Calculated properties

aqueous [Ce(C2H5O7P2)(H2O)6], dodecahedral, doublet, ligand bound by 2 phosphoryl O, protonated at alcohol O and phosphoryl O; ligand, in any protonation state: 1-hydroxyethane-1,1-diphosphonate by ωB97M-V/SMD//B3LYP-D4 with no outer waters → lowest Ce–O_P Wiberg bond index 0.51, highest Wiberg index of the Ce–O(phosphoryl) bonds to the ligand 0.57, smallest WBI between Ce and a coordinated water molecule 0.26, maximum Ce–OH₂ Wiberg bond index 0.28